At the RPBE level, the bcc Mo Σ13 (431)[-111] symmetric tilt grain boundary containing O (one solute per 1.01 nm² of boundary area) (remark: only its sign in r2SCAN was checked against measurements) shows a Rice-Wang change in the work of separation per solute atom (negative if embrittling) (solute left where the cleavage finds it) of -1.98 eV.
According to r²SCAN, a solute Cl atom at the [1-10] symmetric tilt CSL boundary Σ27(115) in fcc Cu (one solute per 1.00 nm² of boundary area) (remark: only its sign was checked against measurements) has a Rice-Wang change in the work of separation per solute atom (negative if embrittling) (solute left where the cleavage finds it) of -2.87 eV and a change in the work of separation per area (solute left where the cleavage finds it) of -0.46 J/m².
According to PBEsol, O at the (10-11)[1-210] symmetric tilt grain boundary of hcp Ru (one solute per 0.66 nm² of boundary area) (remark: only its sign in r2SCAN was checked against measurements) has a Rice-Wang change in the work of separation per solute atom (negative if embrittling) (solute at its most stable site on either fracture surface) of -3.58 eV.